Computed values

monoclinic ordered Hf0.5Ti0.5O2 in P2_1, (001) facet, film 15.1 angstroms in thickness by DFT-PBEsol -> ⟨d_NN⟩ 1.969 Å, slab thickness between the outermost nuclei 14.35 Å, shortest interatomic distance d_min 1.885 Å
MgCdZn2O4 in P1 by SevenNet-l3i5 (machine-learned potential) -> mean atomic volume 13.4 Å3/atom
alpha-SnO, free-standing 2D crystal, 4 monolayers by r2SCAN+rVV10 -> EA 4.00 eV [observed: SnO (P4/nmm): electron affinity = 3.8 eV (printed film about 4 nm thick, UPS)]
triclinic GeSi2 in P1, point defect Sn(Si) (site 2 of 8), substituted fraction x = 1/16 by DFT-PBEsol (remark: doubtful: it includes the strain energy of another functional's geometry) -> energy of substitution 0.51 eV
CdI2, free-standing 2D crystal by PBE+D4 -> valence band maximum below the vacuum level 6.42 eV
hexagonal CdS, point defect As(S), substituted fraction x = 1/24 by r2SCAN+D3(BJ) -> maximum atom-resolved spin moment 0.230 μB
rhombohedral ordered GaP0.6As0.4 in R3m by DFT-PBEsol -> elastic constant C13 36.90 GPa, elastic constant C33 162.3 GPa, elastic constant C44 43.40 GPa, VRH Poisson's ratio 0.242, empirically estimated Vickers hardness 7.419 GPa, polycrystalline longitudinal sound velocity 5.565 km/s
rhombohedral ordered GaTe0.5Se0.5 in R3m, free-standing 2D crystal, 2 monolayers by DFT (LDA) (remark: doubtful) -> EA 4.22 eV